Simulation summary

compound & symmetry & system & functional & remark & result & experimental value \\
\hline
AlYGeO5 & Pbam, #55 & temperature: 300 & Boltzmann equation in the hybrid HSE06 & - & HSE06-BTE ⟨κ_l⟩ at 300 K 10.06 W/mK; min. principal κ_L (300 K, BTE, HSE06) 8.38 W/mK; anisotropy factor κ_lat(max)/κ_lat(min) at T = 300 K from the BTE with the HSE06 hybrid functional 1.35; avg. phonon linewidth/frequency (300 K, BTE, HSE06) 1.34 %; relative coherence contribution to the lattice thermal conductivity at 300 K (BTE, HSE06) 6.45 % & - \\
TaCu3Te2S2 & Cmm2, #35 & - & Boltzmann equation in r2SCAN & - & ratio of coherence conductivity κ_c to total lattice thermal conductivity κ_L at 300 K (BTE with the r2SCAN functional) 0.99 %; ratio of largest to smallest principal lattice thermal conductivity at 300 K from the phonon Boltzmann equation at the r²SCAN level 1.19; minimum principal component of κ_ph(300 K) from the BTE at the r²SCAN level 4.26 W/mK; r2SCAN average phonon linewidth-to-frequency ratio at 300 K 2.0 %; mean κ_lat at T = 300 K obtained by solving the phonon Boltzmann equation with r2SCAN force constants 4.70 W/mK & - \\
Cu2ZnSnS4 & I-42m & - & DD-RSH-CAM with spin-orbit coupling & - & calculated DD-RSH-CAM minimum direct gap minus fundamental gap 0.00 eV & - \\
RbCu3Se2 & C2/m & (111) surface & r²SCAN & - & surface formation energy 0.3 J m⁻² & - \\
Co8MnY3 & R3m, #160 & - & r²SCAN & - & mass density 7.44 g cm⁻³; energy above the lowest-energy combination of other phases 52 meV/atom; energy of cohesion 4.55 eV/atom; DOS at the Fermi level 0.82 per eV per atom & - \\
Dy2MgTiO6 & P21/c & - & r²SCAN & - & modulus of rigidity 99 GPa; modulus of elasticity 251 GPa & - \\
Sc4CaSi3O13 & P63, #173 & - & r²SCAN & - & mass density 3.63 g cm⁻³; energy above the lowest-energy combination of other phases 78 meV/atom; energy of cohesion 6.73 eV/atom & - \\
IrRu3O8 & Immm, #71 & - & r2SCAN+DMFT at 600 K, paramagnetic, with an assumed rate for phonons & with mostly assumed scattering & dc resistivity ρ at T = 600 K (DMFT) 69 micro-ohm cm; DFT+DMFT thermopower S(600 K) -7.5 μV/K & - \\
Ni6GaAs & P4/mmm & - & r²SCAN & - & mass density 9.31 g cm⁻³; energy above the lowest-energy combination of other phases 25 meV/atom; energy of cohesion 4.43 eV/atom; DOS at the Fermi level 0.56 per eV per atom & - \\
thallium gallium telluride (TlGaTe2) & I4/mcm, #140 & - & r2SCAN's bands fitted to HSE06's (with spin-orbit coupling) & - & E_g used (HSE06+SOC) 0.81 eV & - \\
Ba3ScCO3F7 & Cmcm, #63 & - & phonons at Γ and the response to a field (r2SCAN) & - & effective POP energy 30 meV & - \\
In2Ca5Sb6 & Pbam, #55 & - & an independent-particle absorption spectrum (r2SCAN, shifted to r2SCAN+rVV10's gap) & - & calculated optical absorption edge minus bandgap 0.45 eV & - \\
wurtzite CdS & P63mc & temperature: 300, mass of: Cd, mass: 65.4 & Boltzmann equation in r2SCAN, with Cd's mass set to 65.4 & - & directionally averaged κ_L at 300 K from the r2SCAN phonon BTE with one element's mass altered 15.68 W/mK; maximum directional κ_L at 300 K from the r2SCAN phonon Boltzmann transport equation with one element's mass modified 16.82 W/mK; lattice thermal conductivity along the least conductive direction at 300 K (BTE, r2SCAN, one element's atomic mass modified) 15.11 W/mK; κ_lat anisotropy ratio (max/min) at 300 K from the r2SCAN phonon BTE with mass substitution on a single element 1.11; mean phonon thermal conductivity of the isotopically pure crystal at 300 K from the Boltzmann transport equation in r2SCAN, with the mass of one element altered 16.24 W/mK; mean relative phonon linewidth at 300 K (BTE, r2SCAN, one element's mass changed) 1.68 % & - \\
Au3Y3Sb4 & I-43d, #220 & - & HSE06 & - & calculated smallest direct band-gap energy E_g,dir 1.12 eV; calculated E_g^SOC 0.90 eV; mass density 9.26 g cm⁻³; energy above the lowest-energy combination of other phases -59 meV/atom & density = 9.35 g/cm³ (directly measured density) \\
YVO3 & Pnma & (100) surface & r²SCAN & - & surface formation energy 1.5 J m⁻² & - \\
Bi3Te2Se2 & C2/m, #12 & - & r2SCAN+rVV10 & - & cell volume per atom 33 Å^3/atom & - \\
In2Cd3S6 & Cm, #8 & - & r2SCAN+rVV10 & - & modulus of rigidity 14 GPa; modulus of elasticity 38 GPa & - \\
ordered PbHf0.5Zr0.5O3 & Cm, #8 & - & G0W0@r2SCAN (with r2SCAN's spin-orbit coupling added) & - & calculated lowest direct G₀W₀ quasiparticle gap including SOC 3.77 eV; smallest vertical gap minus band gap by single-shot GW including spin-orbit effects 0.00 eV & - \\
Cu3K2Ge5O14 & P-1, #2 & temperature: 300 & Boltzmann equation in PET-OMat, on a structure that the potential relaxed and DFT didn't & - & average fractional linewidth Γ/ω at T = 300 K from the phonon BTE with an ML potential 3.96 %; ratio of coherences' conductivity κ_C to total lattice thermal conductivity at 300 K (Boltzmann equation, machine-learned force field) 30.04 %; relative weight of the four-phonon channel in the scattering of phonons that carry heat, from MLIP-based Boltzmann transport at 300 K 15.5 %; cutoff MFP giving half of the total lattice thermal conductivity at 300 K by the BTE with a machine-learned force field 5.0 nm & - \\
GdCoRu & Imma & - & r²SCAN & - & cell volume per atom 17 Å^3/atom & - \\
CdZn2O3 & Cc & - & phonons at Γ and the response to a field (r2SCAN) & - & total (electronic + ionic) dielectric constant passed to AMSET 10.8; effective POP energy 62 meV & - \\
TaBa3As3O & Pnma, #62 & - & r2SCAN's bands fitted to HSE06's (with spin-orbit coupling) & - & E_g used (HSE06+SOC) 1.61 eV & - \\
In2SnBi2 & C2/m & - & G0W0@r2SCAN & - & τ_e at 2 eV (G₀W₀) 10.8 fs; mean free path for inelastic scattering of 2 eV electrons at the G0W0 level 11.8 nm; mean free path for inelastic scattering of 5 eV electrons at the G0W0 level 1.28 nm; G0W0 hole lifetime at 2 eV 8.4 fs; G0W0 hole inelastic mean free path at 2 eV 7.5 nm & - \\
BeSc2Si3 & Fmmm, #69 & - & r²SCAN & - & cell volume per atom 16 Å^3/atom & - \\